| formula | space group | system | method | remark | result |
|---|---|---|---|---|---|
| HgAl2Te4 | P-42m | - | SCAN0 | - | calculated electronic band gap 2.29 eV |
| NpIr2Si2 | P4/nmm | uniaxial strain ε = +2.25% along [001] | r2SCAN meta-GGA | not the ground state | mean atomic volume 16.9 Å³ per atom |
| Pb5SnS5Te | P3m1 | -1% biaxial strain parallel to (0001) | HSE03 | - | calculated electronic band gap 0.18 eV |
| PtNb2S6 | C2/m | +1.2% biaxial strain parallel to (001) | r²SCAN+D3(BJ) | - | unit cell dimension a 11.98 Å; b-axis length 3.311 Å; c-axis lattice parameter 9.916 Å; calculated density 5.395 g/cc; average distance from each atom to its closest neighbor 2.399 Å; smallest first-neighbour distance of niobium 2.485 Å |
| W2S | C2/m | - | DFT (PBEsol) | - | electronic DOS in a window of about ±0.4 eV centered on the Fermi energy 0.549 states/eV per atom |
| GeSiO3 | Pm-3m | on the lattice of GeTiO3 | HSEsol | - | calculated electronic band gap 2.47 eV |
| Co4CuSe8 | F-43m | -0.5% biaxial strain in the (111) plane | DFT-LDA | - | electronic DOS in a window of about ±0.4 eV centered on the Fermi energy 0.632 states/eV per atom |
| IrCu4Al5 | P4/mmm | - | r²SCAN+rVV10 | - | mean atomic volume 13.0 Å³ per atom |